Simulation summary

compound; case; functional; remark; result
a-InZnO (In:Zn = 1:2); O atom (neighbours Zn at 1.95 Å (which has 4 O), In at 2.09 Å (6 O), Zn at 2.18 Å (5 O), In at 2.19 Å (5 O)), melt-quench model no. 4, without defects, 1 eV smearing, energy calibration from the experimental ZnO peak position; r2SCAN with a full core hole; "such values missed their lab check; a learned potential made the glass"; "onset of the O K-edge absorption (where the cross-section reaches 0.25 Mb) 531.51 eV; centroid of the O K-edge absorption (over 528 to 548 eV) 538.54 eV; peak energy of the O K-edge absorption (1st of 2 peaks) 533.5 eV; peak energy of the O K-edge absorption (2nd of 2 peaks) 536.2 eV"
a-InZnO (In:Zn = 1:5); mean spectrum of 8 random O atoms, melt-quench model no. 4, without defects, 1 eV smearing, energy calibration from the experimental ZnO peak position; LAK with a full core hole on r2SCAN geometries; "such values missed their lab check; a learned potential made the glass"; "onset of the O K-edge absorption (where the cross-section reaches 0.25 Mb) 531.69 eV; centroid of the O K-edge absorption (over 528 to 548 eV) 538.61 eV; peak energy of the O K-edge absorption (1st of 2 peaks) 534.8 eV; peak energy of the O K-edge absorption (2nd of 2 peaks) 538.2 eV"
InGaZnO4 in a low-density amorphous state at 5.24 g/cm³; O atom (neighbours Zn at 1.90 Å (which has 4 O), Zn at 2.02 Å (4 O), In at 2.21 Å (5 O), In at 2.56 Å (6 O)), defect-free cell from quench 7, reconstructed into a lower-energy geometry, 1 eV spectral smearing, energy scale anchored to the experimental peak of ZnO; r2SCAN with a full core hole; "such values missed their lab check; a learned potential made the glass"; "onset of the O K-edge absorption (where the cross-section reaches 0.25 Mb) 531.45 eV; centroid of the O K-edge absorption (over 528 to 548 eV) 538.17 eV; peak energy of the O K-edge absorption (1st of 2 peaks) 533.4 eV; peak energy of the O K-edge absorption (2nd of 2 peaks) 537.0 eV"
amorphous In-Ga oxide (In:Ga = 1:2); "O atom (of a hydroxyl; neighbours Ga at 1.91 Å (which has 4 O), In at 2.29 Å (6 O), In at 2.33 Å (6 O); H at 0.991 Å; 0.99 Å from the defect) at interstitial H (charge +1; as a hydroxyl; nearest metals Ga at 2.4 Å, Ga at 2.5 Å, In at 2.5 Å, Ga at 2.6 Å and In at 2.8 Å), 1 eV broadening, energy scale calibrated to ZnO's measured peak"; LAK with a full core hole on r2SCAN geometries; "such values missed their lab check; a learned potential made the glass"; "onset of the O K-edge absorption (where the cross-section reaches 0.25 Mb) 534.03 eV; centroid of the O K-edge absorption (over 528 to 548 eV) 539.79 eV; peak energy of the O K-edge absorption (1st of 3 peaks) 535.6 eV; peak energy of the O K-edge absorption (2nd of 3 peaks) 537.2 eV; peak energy of the O K-edge absorption (3rd of 3 peaks) 539.3 eV"
amorphous In-Ga oxide (In:Ga = 3:1); "O atom (of a hydroxyl; neighbours Ga at 2.08 Å (which has 6 O), In at 2.14 Å (5 O), Ga at 2.16 Å (5 O); H at 0.992 Å; 0.99 Å from the defect) at interstitial H (charge +1; as a hydroxyl; nearest metals In at 2.6 Å, Ga at 2.6 Å, Ga at 2.7 Å, In at 2.9 Å and In at 2.9 Å), 1 eV broadening, energy scale calibrated to ZnO's measured peak"; LAK with a full core hole on r2SCAN geometries; "such values missed their lab check; a learned potential made the glass"; "onset of the O K-edge absorption (where the cross-section reaches 0.25 Mb) 533.91 eV; centroid of the O K-edge absorption (over 528 to 548 eV) 539.56 eV; peak energy of the O K-edge absorption (1st of 2 peaks) 537.3 eV; peak energy of the O K-edge absorption (2nd of 2 peaks) 540.1 eV"
a-GaZnO (Ga:Zn = 1:1); O atom (neighbours Ga at 1.83 Å (which has 4 O), Zn at 1.89 Å (4 O), Zn at 1.90 Å (4 O)), melt-quench model no. 3, without defects, 1 eV smearing, energy calibration from the experimental ZnO peak position; r2SCAN with half a core hole; "such values missed their lab check; a learned potential made the glass"; "onset of the O K-edge absorption (where the cross-section reaches 0.25 Mb) 532.17 eV; centroid of the O K-edge absorption (over 528 to 548 eV) 539.05 eV; peak energy of the O K-edge absorption (1st of 3 peaks) 536.1 eV; peak energy of the O K-edge absorption (2nd of 3 peaks) 538.7 eV; peak energy of the O K-edge absorption (3rd of 3 peaks) 542.4 eV"
a-InGaZnO (In:Ga:Zn = 3:2:1); O atom (neighbours Ga at 1.85 Å (which has 5 O), Ga at 2.04 Å (5 O), Zn at 2.05 Å (5 O), In at 2.15 Å (6 O)), melt-quench model no. 4, without defects, 1 eV smearing, energy calibration from the experimental ZnO peak position; r2SCAN with a full core hole; "such values missed their lab check; a learned potential made the glass"; "onset of the O K-edge absorption (where the cross-section reaches 0.25 Mb) 532.67 eV; centroid of the O K-edge absorption (over 528 to 548 eV) 538.82 eV; peak energy of the O K-edge absorption (1st of 3 peaks) 535.1 eV; peak energy of the O K-edge absorption (2nd of 3 peaks) 537.7 eV; peak energy of the O K-edge absorption (3rd of 3 peaks) 540.0 eV"
a-InGaO (In:Ga = 2:1); "O atom (neighbours Ga at 1.88 Å (which has 5 O), In at 2.07 Å (5 O), In at 2.22 Å (6 O); 3.53 Å from the defect) at an O vacancy (charge +2; the missing O was bonded to 2 In and 1 Ga; nearest metals Ga at 2.6 Å, In at 2.6 Å, In at 2.8 Å, In at 3.2 Å and In at 3.4 Å), broadening of 1 eV, energy axis shifted so the ZnO peak matches experiment"; r2SCAN with half a core hole; "such values missed their lab check; a learned potential made the glass; includes a lasting rearrangement of the glass"; "onset of the O K-edge absorption (where the cross-section reaches 0.25 Mb) 531.38 eV; centroid of the O K-edge absorption (over 528 to 548 eV) 538.59 eV; peak energy of the O K-edge absorption (1st of 4 peaks) 534.0 eV; peak energy of the O K-edge absorption (2nd of 4 peaks) 536.4 eV; peak energy of the O K-edge absorption (3rd of 4 peaks) 538.7 eV; peak energy of the O K-edge absorption (4th of 4 peaks) 546.4 eV"
amorphous In-Zn oxide (In:Zn = 2:1); "O atom (neighbours In at 2.17 Å (which has 6 O), In at 2.20 Å (3 O), In at 2.23 Å (6 O), In at 2.34 Å (6 O); 3.5 Å from the defect) at an O vacancy (charge 0; the missing O was bonded to 3 In; nearest metals In at 1.7 Å, In at 1.8 Å, In at 2.8 Å, In at 3.3 Å and In at 3.7 Å), 1 eV broadening, energy scale calibrated to ZnO's measured peak"; r2SCAN with half a core hole; "such values missed their lab check; a learned potential made the glass"; "onset of the O K-edge absorption (where the cross-section reaches 0.25 Mb) 530.52 eV; centroid of the O K-edge absorption (over 528 to 548 eV) 538.02 eV; peak energy of the O K-edge absorption (1st of 2 peaks) 533.3 eV; peak energy of the O K-edge absorption (2nd of 2 peaks) 538.4 eV"
a-InGaZnO (In:Ga:Zn = 3:1:2); "O atom (of a hydroxyl; neighbours Zn at 2.08 Å (which has 5 O), In at 2.16 Å (6 O); H at 0.976 Å; 0.98 Å from the defect) at interstitial H (charge +1; as a hydroxyl; nearest metals In at 2.4 Å, In at 2.4 Å, Ga at 2.4 Å, Zn at 2.6 Å and Zn at 3.2 Å), broadening of 1 eV, energy axis shifted so the ZnO peak matches experiment"; r2SCAN with a full core hole; "such values missed their lab check; a learned potential made the glass"; "onset of the O K-edge absorption (where the cross-section reaches 0.25 Mb) 533.09 eV; centroid of the O K-edge absorption (over 528 to 548 eV) 539.11 eV; peak energy of the O K-edge absorption (1st of 2 peaks) 535.7 eV; peak energy of the O K-edge absorption (2nd of 2 peaks) 540.3 eV"
amorphous Ga-Zn oxide (Ga:Zn = 2:1); "O atom (of a hydroxyl; neighbours Ga at 1.89 Å (which has 5 O), Zn at 1.95 Å (4 O); H at 0.968 Å; 0.97 Å from the defect) at interstitial H (charge +1; as a hydroxyl; nearest metals Zn at 2.4 Å, Ga at 2.4 Å, Ga at 2.6 Å, Zn at 2.6 Å and Ga at 2.8 Å), 1 eV broadening, energy scale calibrated to ZnO's measured peak"; LAK with a full core hole on r2SCAN geometries; "such values missed their lab check; a learned potential made the glass; includes a lasting rearrangement of the glass"; "onset of the O K-edge absorption (where the cross-section reaches 0.25 Mb) 534.07 eV; centroid of the O K-edge absorption (over 528 to 548 eV) 539.56 eV; peak energy of the O K-edge absorption (1st of 2 peaks) 537.1 eV; peak energy of the O K-edge absorption (2nd of 2 peaks) 543.0 eV"
amorphous In-Ga-Zn oxide (In:Ga:Zn = 1:2:1); O atom (neighbours Ga at 1.85 Å (which has 5 O), Zn at 1.94 Å (4 O), In at 2.27 Å (5 O)), defect-free, quenched sample 6, 1 eV broadening, energy scale calibrated to ZnO's measured peak; LAK with a full core hole on r2SCAN geometries; "such values missed their lab check; a learned potential made the glass"; "onset of the O K-edge absorption (where the cross-section reaches 0.25 Mb) 531.57 eV; centroid of the O K-edge absorption (over 528 to 548 eV) 538.06 eV; peak energy of the O K-edge absorption (1st of 3 peaks) 534.0 eV; peak energy of the O K-edge absorption (2nd of 3 peaks) 535.8 eV; peak energy of the O K-edge absorption (3rd of 3 peaks) 537.5 eV"